Au2 Ir1 La4 in No. 12 by r²SCAN → electrons per atom (filled shells, Au 5d) 9.5, band centre from the Fermi level (filled shells, Au 5d) -5.05 eV
In2 Li1 Mg1 Pd2 in No. 164 by r²SCAN → volume 17.0 Å³ per atom